Compound & Space group & Functional & Remark & Result \\
\hline
Sn$_{2}$MgBeAs$_{4}$ & I$\bar{4}$ & rSCAN & doubtful: it includes the strain energy of another functional's geometry & formation energy from the elements -0.3 eV/atom \\
TaW3Mo2 & Cmm2 & PET-MAD-S 1.6 (machine-learned potential) & without LO-TO splitting & highest-frequency Γ mode without LO–TO splitting 212 1/cm \\
ZnCuNiTa & F$\bar{4}$3m & r2SCAN-L & - & average DOS within approximately ±0.2 eV of the Fermi level 0.398 states/eV per atom; average v$_{F}$ 3.652 10⁵ m/s \\
ThCdK$_{2}$Te$_{3}$S & Pm & r2SCAN+D4 & doubtful: the cell and its end members may not have kept one structure & mixing energy relative to K$_{2}$CdThTe$_{4}$ and K$_{2}$CdThS$_{4}$ in the P2/m structure 14.45 meV atom⁻¹ \\